First-principles data

HSE06//r2SCAN+rVV10 predicts that the removal of one surface atom as AlF3(g) on AlN(10-10), with one F on each top Al and one H on each top N, after adsorbing 4.3 HF per nm² (0.93 nm² cell) (remark: not checked against measurements; a rebuilt layer, which a real surface needn't reach; an upper bound) has a ΔE_removal at the most favorable site found, with any ligands drawn from the surface of 2.19 eV.
rev-vdW-DF2//r2SCAN+rVV10 predicts that the removal of one surface atom as H2O(g) on initially bare amorphous HfO2 surface at an adsorbed HF coverage of 2.5 nm⁻² (1.20 nm² cell) (remark: not checked against measurements; a rebuilt layer, which a real surface needn't reach; an upper bound; one patch of a glass that a learned potential made) has a ΔE_removal at the most favorable site found, with any ligands drawn from the surface of 2.07 eV.
rev-vdW-DF2//r2SCAN+rVV10 predicts that the removal of one surface atom as PtCl(g) on initially bare Pt(111), after adsorbing 7.5 Cl per nm² (0.80 nm² cell) (remark: not checked against measurements; an upper bound) has a ΔE_removal at the most favorable site found, with any ligands drawn from the surface of 5.14 eV.
RPBE//r2SCAN+rVV10 predicts that the removal of one surface atom as Cu(g) on H/Cu(111) with 27.3 H atoms nm⁻² adsorbed on the originally clean surface (0.66 nm² cell) (remark: not checked against measurements; a rebuilt layer, which a real surface needn't reach; an upper bound) has a ΔE_removal at the most favorable site found, with any ligands drawn from the surface of 3.42 eV.
r2SCAN+rVV10 gives the removal of one surface atom as ZrF4(g) on rearranged form of fluorinated monoclinic ZrO2(-111), with F, after adsorbing 3.0 HF per nm² (1.33 nm² cell) (remark: not checked against measurements; a rebuilt layer, which a real surface needn't reach; an upper bound) a ΔE_removal at the most favorable site found, with any ligands drawn from the surface of 2.44 eV.
RPBE//r2SCAN+rVV10 predicts that the removal of one surface atom as WF4(g) on F/W(110) with 14.2 F atoms nm⁻² adsorbed on the originally clean surface (0.85 nm² cell) (remark: not checked against measurements; an upper bound) has a ΔE_removal at the most favorable site found, with any ligands drawn from the surface of 2.81 eV.
rev-vdW-DF2//r2SCAN+rVV10 gives the removal of one surface atom as MgBr2(g) on MgO(100) slab with 8.5 HBr per nm² adsorbed on its originally bare surface (1.41 nm² cell) (remark: not checked against measurements; a rebuilt layer, which a real surface needn't reach; an upper bound) a ΔE_removal at the most favorable site found, with any ligands drawn from the surface of 3.22 eV.
HSE06//r2SCAN+rVV10 predicts that the removal of one surface atom as SiBr(g) on H-terminated Si(110) surface, one H atop each top Si atom, after Br substitution of 0.8 H nm⁻² (1.25 nm² cell) (remark: not checked against measurements; an upper bound) has a ΔE_removal at the most favorable site found, with any ligands drawn from the surface of 5.46 eV.
RPBE//r2SCAN+rVV10 predicts that the removal of one surface atom as GeF(g) on Ge(100)-p(2×2) + 12.5 F/nm², adsorbed on the bare buckled-dimer surface (1.28 nm² cell) (remark: not checked against measurements; a rebuilt layer, which a real surface needn't reach; an upper bound) has a ΔE_removal at the most favorable site found, with any ligands drawn from the surface of 2.43 eV.
rev-vdW-DF2//r2SCAN+rVV10 predicts that the removal of one surface atom as TiF4(g) on F-covered TiN(100) at a coverage of 5.6 F atoms/nm², starting from the clean surface (0.71 nm² cell) (remark: not checked against measurements; an upper bound) has a ΔE_removal at the most favorable site found, with any ligands drawn from the surface of 4.04 eV.
r2SCAN+rVV10 gives the removal of one surface atom as InF3(g) on (111) surface of cubic bixbyite In2O3, initially clean, after substitution of 2 F for each of 6.8 O atoms per nm² (1.78 nm² cell) (remark: not checked against measurements; a rebuilt layer, which a real surface needn't reach; an upper bound) a ΔE_removal at the most favorable site found, with any ligands drawn from the surface of 5.81 eV.
RPBE//r2SCAN+rVV10 gives the removal of one surface atom as YF3(g) on hydroxylated bixbyite Y2O3(111), with 3.1 bridging OH per nm², after adsorbing 3.1 HF per nm² (1.94 nm² cell) (remark: not checked against measurements; a rebuilt layer, which a real surface needn't reach; an upper bound) a ΔE_removal at the most favorable site found, with any ligands drawn from the surface of 4.24 eV.
RPBE//r2SCAN+rVV10 predicts that the removal of one surface atom as AlO(g) on O-covered NiAl(110) at a coverage of 17.3 O atoms/nm², starting from the clean surface (0.92 nm² cell) (remark: not checked against measurements; a rebuilt layer, which a real surface needn't reach; an upper bound; its electronic state is in doubt; r2SCAN+rVV10's magnetism here may be an artefact) has a ΔE_removal at the most favorable site found, with any ligands drawn from the surface of 5.17 eV.
r2SCAN+rVV10 predicts that the removal of one surface atom as PF3(g) on F-covered InP(110) at a coverage of 4.1 F atoms/nm², starting from the clean surface (1.47 nm² cell) (remark: not checked against measurements; a rebuilt layer, which a real surface needn't reach; an upper bound) has a ΔE_removal at the most favorable site found, with any ligands drawn from the surface of 0.67 eV.
rev-vdW-DF2//r2SCAN+rVV10 gives the removal of one surface atom as RuO2Cl2(g) on Ru(0001), with a quarter layer of O in hcp hollows (2×2), after adsorbing 4.0 Cl per nm² (1.01 nm² cell) (remark: not checked against measurements; a rebuilt layer, which a real surface needn't reach; an upper bound) a ΔE_removal at the most favorable site found, with any ligands drawn from the surface of 8.48 eV.
rev-vdW-DF2//r2SCAN+rVV10 gives the removal of one surface atom as H2O(g) on fluorinated (0001)-oriented α-phase Al2O3 with 15.3 bridging F nm⁻², loaded with 4.4 HF nm⁻² (1.37 nm² cell) (remark: not checked against measurements; a rebuilt layer, which a real surface needn't reach; an upper bound) a ΔE_removal at the most favorable site found, with any ligands drawn from the surface of 1.20 eV.
rev-vdW-DF2//r2SCAN+rVV10 predicts that the removal of one surface atom as InCl3(g) on rearranged form of amorphous InGaZnO4 with OH, after replacing 5.2 OH per nm² by Cl (1.16 nm² cell) (remark: not checked against measurements; a rebuilt layer, which a real surface needn't reach; an upper bound; one patch of a glass that a learned potential made) has a ΔE_removal at the most favorable site found, with any ligands drawn from the surface of 5.25 eV.
r2SCAN+rVV10 gives the removal of one surface atom as H2O(g) on 3.7 HF per nm² adsorbed on hydroxylated wurtzite ZnO(0001) with 5.6 bridging OH per nm² (1.08 nm² cell) (remark: not checked against measurements; a rebuilt layer, which a real surface needn't reach; an upper bound; the polar slab has an unscreened field) a ΔE_removal at the most favorable site found, with any ligands drawn from the surface of 1.46 eV.
r2SCAN+rVV10 predicts that the removal of one surface atom as NiCl2(g) on initially bare NiO(100), after replacing 0.7 O per nm² by 2 Cl each (1.38 nm² cell) (remark: not checked against measurements; an upper bound) has a ΔE_removal at the most favorable site found, with any ligands drawn from the surface of 4.81 eV.
rev-vdW-DF2//r2SCAN+rVV10 predicts that the removal of one surface atom as Mo(g) on Cl/Mo(100) with 10.1 Cl atoms nm⁻² adsorbed on the originally clean surface (0.79 nm² cell) (remark: not checked against measurements; an upper bound; r2SCAN+rVV10's magnetism here may be an artefact) has a ΔE_removal at the most favorable site found, with any ligands drawn from the surface of 7.46 eV.
rev-vdW-DF2//r2SCAN+rVV10 predicts that the removal of one surface atom as AlCl(g) on initially bare Al(100), after adsorbing 12.6 Cl per nm² (1.27 nm² cell) (remark: not checked against measurements; a rebuilt layer, which a real surface needn't reach; an upper bound) has a ΔE_removal at the most favorable site found, with any ligands drawn from the surface of 1.60 eV.
RPBE//r2SCAN+rVV10 predicts that the removal of one surface atom as CH4(g) on bare 2×1-reconstructed diamond(100), dimers symmetric, following hydrogen adsorption to 19.8 × 10¹⁴ cm⁻² (1.01 nm² cell) (remark: not checked against measurements; a rebuilt layer, which a real surface needn't reach; an upper bound; r2SCAN+rVV10's magnetism here may be an artefact) has a ΔE_removal at the most favorable site found, with any ligands drawn from the surface of -0.60 eV.
HSE06//r2SCAN+rVV10 gives the removal of one surface atom as TiF4(g) on anatase TiO2(001) with 4.7 terminal OH nm⁻², after F substitution of 4.7 OH nm⁻² (1.28 nm² cell) (remark: not checked against measurements; an upper bound) a ΔE_removal at the most favorable site found, with any ligands drawn from the surface of 5.54 eV.
r2SCAN+rVV10 predicts that the removal of one surface atom as Pd(g) on Cl/Pd(110) with 7.0 Cl atoms nm⁻² adsorbed on the originally clean surface (0.86 nm² cell) (remark: not checked against measurements; an upper bound; its electronic state is in doubt; r2SCAN+rVV10's magnetism here may be an artefact) has a ΔE_removal at the most favorable site found, with any ligands drawn from the surface of 4.67 eV.